{"formula": "Ni2In-type Rb2S", "xc": "SevenNet-l3i5+D3(BJ) (machine-learned potential)", "energy relative to the Fm-3m structure [meV/atom]": 52.30}
{"formula": "ZrS2", "sg": "Pca21", "xc": "SCAN", "remark": "doubtful: it includes the strain energy of another functional's geometry", "energy relative to the Fm-3m structure [meV/atom]": -197.7}
{"formula": "tetragonal K2SnCl6", "xc": "r²SCAN", "energy relative to the Fm-3m structure [meV/atom]": -4.60}
{"formula": "Pb2ZrNbO6", "sg": "R3m", "xc": "revPBE", "remark": "doubtful: it includes the strain energy of another functional's geometry", "energy relative to the Fm-3m structure [meV/atom]": -4.38}
{"formula": "Cu2Te", "sg": "C2/c", "xc": "SevenNet-l3i5 (machine-learned potential)", "energy relative to the Fm-3m structure [meV/atom]": 10.42}
{"formula": "ordered Ba0.5Sr0.5ZrO3", "sg": "Amm2", "xc": "GGA-PBEsol", "energy relative to the Fm-3m structure [meV/atom]": -3.12}